Simulation summary

SrCuP(101̄1) surface (P6₃/mmc, hexagonal) (a half layer of Sr termination above Cu) was studied in r2SCAN, where its outward relaxation of surface Sr atoms relative to the slab center equals -0.27 angstrom.
ordered CaSe₀.₈S₀.₂(001) surface (Immm, orthorhombic) (a half layer of CaS termination above CaSe) was studied in r2SCAN+rVV10, where its outward relaxation of surface Ca atoms relative to the slab center equals -0.20 angstrom and its outward relaxation of surface S atoms relative to the slab center equals -0.09 angstrom.
The (100) surface of Ge5Te4S (Imm2) (ending in Ge5Te4S over Ge5Te4S) was studied in r2SCAN+rVV10, where its outward relaxation of surface S atoms relative to the slab center equals -0.69 angstrom.
Within r2SCAN, CeCr₂Si₂C(101) surface (P4/mmm, tetragonal) (a half layer of CrC termination above Si) is found to have an outward relaxation of surface Cr atoms relative to the slab center of -0.09 angstrom and an outward relaxation of surface C atoms relative to the slab center of -0.06 angstrom.